Simulation summary

PBEsol ΔSCF on r²SCAN+rVV10 geometries gives a C atom (in C6H15O3Si; bonded to 3 H and C; one of 3 alike) of the adsorbed product of the step O-H* + Si(OEt)4 → O-Si(OEt)3* + EtOH on a-SiO2 with OH coverage of 4.1 nm⁻² (adsorbed at a surface density of 0.69 × 10¹⁴ per cm²) (remark: its lab check passed, but had no case like this; one small patch, and a learned potential made the glass; the surface is metastable, as it has a lower form; the product may have lower forms) a C 1s BE (vs. E_vac of the adsorbate-free surface, one-point calibration to experiment) of 290.27 eV.

RPBE ΔSCF on r²SCAN+rVV10 geometries predicts that a C atom (bonded to N and 2 C; 2.1 Å above the adsorbate-free surface's top heavy atom) of intact adsorbed benzotriazole on Ru(0001) slab with an ordered (2×2) overlayer of O adatoms in threefold hcp positions (¼ monolayer) (adsorbed at a surface density of 0.99 × 10¹⁴ per cm²) (remark: its lab check passed, but had no case like this) has a C 1s BE (vs. EF, one-point calibration to experiment) of 285.31 eV.

HSE06 ΔSCF on r²SCAN+rVV10 geometries gives a C atom (bonded to H, 2 C and Mg; one of 6 alike) of intact adsorbed MgCp2 on a-HfO2 with OH coverage of 6.7 nm⁻² (adsorbed at a surface density of 0.84 × 10¹⁴ per cm²) (remark: its lab check passed, but had no case like this; one small patch, and a learned potential made the glass; partly dissociated, with a bond stretched by over 18%) a C 1s BE (vs. E_vac of the adsorbate-free surface, one-point calibration to experiment) of 288.06 eV.

RPBE ΔSCF on r²SCAN+rVV10 geometries gives a C atom (bonded to O and 2 C; one of 2 alike) of intact adsorbed acetylacetone (enol) on Mo(110) with half a monolayer of O adsorbed at three-fold hollows in a (2×1) pattern (adsorbed at a surface density of 0.89 × 10¹⁴ per cm²) (remark: its lab check passed, but had no case like this; at best metastable, as a reacted form is lower) a C 1s BE (vs. EF, one-point calibration to experiment) of 285.80 eV.